* Zr2Fe3Co (space group P6_3/mmc, No. 194): r2SCAN meta-GGA electronic density of states at the Fermi level N(EF) 0.69 per eV per atom
* Sc4Zr5 (space group I4/mmm): r2SCAN meta-GGA electronic density of states at the Fermi level N(EF) 1.37 per eV per atom
* La4SeBr5 (space group C2/m, No. 12): r2SCAN+rVV10 electronic density of states at the Fermi level N(EF) 0.26 per eV per atom
* UPdSb2 (space group P4/nmm, No. 129): r2SCAN meta-GGA electronic density of states at the Fermi level N(EF) 0.57 per eV per atom